Simulation summary

Q: What does LAK on r²SCAN geometries give for Ce_Ti-doped cubic SrTiO₃ (Pm-3m) at 6.25% Ti-site occupancy (1.0×10^21 cm^-3) (periodically doped with neutral impurities, r2SCAN cell parameters from before doping, excluding SOC) (remark: not checked against measurements; forms that distort the whole host were lower)?
A: The mean energy of the Ce f level in the conduction band (above the valence band edge) is 3.62 eV, the bottom of the Ce f level in the conduction band (above the valence band edge) is 3.03 eV, the top of the Ce f level in the conduction band (above the valence band edge) is 4.15 eV, the filling of the Ce f level in the conduction band is 0.0 % and the share on Ce of the Ce f level in the conduction band is 59 %.